At the DFT (PBE) level, Ga2Al2NAsP2 in Pm (remark: doubtful) shows a density of electronic states g(E) within roughly 0.4 eV on either side of the Fermi level of 0.086 states/eV per atom.
According to DFT (r2SCAN), trigonal CoIrRu2 in P3m1 has a density of electronic states g(E) within roughly 0.4 eV on either side of the Fermi level of 0.906 states/eV per atom, a spin polarization near the Fermi level of -13.52 % and a maximum site-projected spin moment of 2.100 μB.
At the DFT (PBEsol) level, a Ge-on-Si substitution (GeSi) in cubic NiCoSi in F-43m (1/8 substitution) shows a density of electronic states g(E) within roughly 0.4 eV on either side of the Fermi level of 1.279 states/eV per atom, a spin polarization near the Fermi level of -50.07 %, a total spin moment ms of the cell of 9.021 μB and a maximum site-projected spin moment of 1.081 μB.
At the DFT (PBE) level, tetragonal Cu2Ca3O4Cl2 in I4/mmm shows a density of electronic states g(E) within roughly 0.4 eV on either side of the Fermi level of 0.143 states/eV per atom.
At the DFT (PBE) level, a W-on-Ti substitution (WTi) in orthorhombic Al4MoTi in Amm2 (doped with 16.7% tungsten, biaxially strained by -1% in the ordered crystal's own (010) plane) shows a density of electronic states g(E) within roughly 0.4 eV on either side of the Fermi level of 0.604 states/eV per atom.
According to DFT (PBEsol), a neutral O vacancy (VO) (next to 2 Ti and 1 W) in orthorhombic Ti2WNbO8 in Cmmm (calculated in a cell of 24 atoms) has a density of electronic states g(E) within roughly 0.4 eV on either side of the Fermi level of 0.466 states/eV per atom.
At the WC level, rock salt yttrium monoarsenide shows a density of electronic states g(E) within roughly 0.4 eV on either side of the Fermi level of 0.116 states/eV per atom.
At the DFT (LDA) level, a Se-on-S substitution (SeS) (site 1 of 2) in rhombohedral tantalum disulphide in R-3m (1/16 substitution) shows a density of electronic states g(E) within roughly 0.4 eV on either side of the Fermi level of 0.447 states/eV per atom.
According to PW91, a Ru-on-Co substitution (RuCo) (6-fold site) in cubic Co7Ti4Ge6 in Im-3m (7.14% Ru doping) (remark: doubtful: the average over energy may be far from the value at the Fermi level itself, and can even change the other way) has a density of electronic states g(E) within roughly 0.4 eV on either side of the Fermi level of 0.521 states/eV per atom.
At the optB88-vdW level, monoclinic WTiS4 in Cm shows a density of electronic states g(E) within roughly 0.4 eV on either side of the Fermi level of 0.303 states/eV per atom.
According to rev-vdW-DF2, a Bi-on-S substitution (BiS) (site 2 of 4) in trigonal MoSTe in P3m1 (8.33% Bi doping) has a density of electronic states g(E) within roughly 0.4 eV on either side of the Fermi level of 0.243 states/eV per atom.
At the DFT (LDA) level, alpha′-InAg3 shows a density of electronic states g(E) within roughly 0.4 eV on either side of the Fermi level of 0.312 states/eV per atom.
At the DFT (r2SCAN) level, a neutral C vacancy (VC) in trigonal Ti3CN2 in P-3m1 (calculated in a cell of 24 atoms) shows a density of electronic states g(E) within roughly 0.4 eV on either side of the Fermi level of 0.374 states/eV per atom.
At the DFT (r2SCAN) level, a neutral N vacancy (Vac_N) (next to 4 V and 2 W) in orthorhombic W2VN3 in Amm2 (calculated in a cell of 30 atoms) shows a density of electronic states g(E) within roughly 0.4 eV on either side of the Fermi level of 0.418 states/eV per atom.
According to DFT (r2SCAN), Si5C4Ge in Cm has a density of electronic states g(E) within roughly 0.4 eV on either side of the Fermi level of 0.078 states/eV per atom.
At the DFT (PBE) level, a neutral Si vacancy (VSi) in inverse Heusler RuMn2Si (calculated in a cell of 32 atoms) (remark: doubtful) shows a density of electronic states g(E) within roughly 0.4 eV on either side of the Fermi level of 0.609 states/eV per atom, a spin polarization near the Fermi level of 81.12 %, a total spin moment ms of the cell of 12.13 μB and a maximum site-projected spin moment of 2.965 μB.
According to GFN1-xTB (tight binding), a neutral C vacancy (site 2 of 4) in GeSi4C4Sn in Cm (30-atom cell) has a density of electronic states g(E) within roughly 0.4 eV on either side of the Fermi level of 0.177 states/eV per atom.
According to DFT (r2SCAN), a neutral Ba vacancy (VBa) in tetragonal barium iron arsenide (calculated in a cell of 25 atoms) (remark: doubtful) has a density of electronic states g(E) within roughly 0.4 eV on either side of the Fermi level of 0.812 states/eV per atom.
At the DFT (PBEsol) level, a neutral S-on-Ni antisite defect (SNi) in tetragonal nickel cobalt sulphide in I41/amd (calculated in a cell of 28 atoms) shows a density of electronic states g(E) within roughly 0.4 eV on either side of the Fermi level of 0.538 states/eV per atom.
According to optB88-vdW, rhombohedral Al4P3Sb in R3m has a density of electronic states g(E) within roughly 0.4 eV on either side of the Fermi level of 0.050 states/eV per atom.
At the DFT (PBEsol) level, Ga3Ge2 in R-3m shows a density of electronic states g(E) within roughly 0.4 eV on either side of the Fermi level of 0.439 states/eV per atom.
According to DFT (PBEsol), P substituting for B (10-fold site) in Fe2Ni2B3 in C2/c (16.7% P) (remark: doubtful: the average over energy may be far from the value at the Fermi level itself, and can even change the other way) has a density of electronic states g(E) within roughly 0.4 eV on either side of the Fermi level of 0.728 states/eV per atom.
At the DFT (PBEsol) level, a W-on-Zr substitution (WZr) in tetragonal ZrHfN2 in P4/mmm (-0.8% (001) epitaxial strain, dopant fraction 1/8) (remark: doubtful) shows a density of electronic states g(E) within roughly 0.4 eV on either side of the Fermi level of 0.306 states/eV per atom.
According to DFT (LDA), a neutral Cr vacancy (VCr) in C15 Cr2Nb (calculated in a cell of 24 atoms) (remark: doubtful) has a density of electronic states g(E) within roughly 0.4 eV on either side of the Fermi level of 1.089 states/eV per atom.
According to DFT (PBE), a neutral Nb vacancy (VNb) (site 1 of 2) in trigonal NbSiC2 in P3m1 (calculated in a cell of 32 atoms) has a density of electronic states g(E) within roughly 0.4 eV on either side of the Fermi level of 0.239 states/eV per atom.
At the DFT (PBEsol) level, pyrite-type iridium disulphide shows a density of electronic states g(E) within roughly 0.4 eV on either side of the Fermi level of 0.668 states/eV per atom.
At the DFT (PBEsol) level, a neutral C vacancy (VC) in orthorhombic Nb2TaCN2 in Immm (calculated in a cell of 30 atoms) shows a density of electronic states g(E) within roughly 0.4 eV on either side of the Fermi level of 0.409 states/eV per atom.
According to DFT (r2SCAN), hexagonal SnSi3 in P-6m2 (remark: doubtful) has a density of electronic states g(E) within roughly 0.4 eV on either side of the Fermi level of 0.075 states/eV per atom.
According to LAK, a Bi-on-Ta substitution (Bi_Ta) in rhombohedral VNbTaN3 in R3 (1/4 substitution) has a density of electronic states g(E) within roughly 0.4 eV on either side of the Fermi level of 0.143 states/eV per atom.
According to DFT (PBEsol), the (010) surface of MnP-type PdGe in Pnma (5.3 Å film) has a density of electronic states g(E) within roughly 0.4 eV on either side of the Fermi level of 0.437 states/eV per atom.
According to DFT (PBEsol), a Ga-on-Si substitution (GaSi) (next to 6 Ti) in trigonal Ti2TaC2Si in P3m1 (25% Ga doping) has a density of electronic states g(E) within roughly 0.4 eV on either side of the Fermi level of 0.340 states/eV per atom.
At the r2SCAN+rVV10 level, a Sn-on-Pt substitution (SnPt) (next to 6 Se) in trigonal Pt3S2Se4 in P-3m1 (1/12 substitution) shows a density of electronic states g(E) within roughly 0.4 eV on either side of the Fermi level of 0.168 states/eV per atom.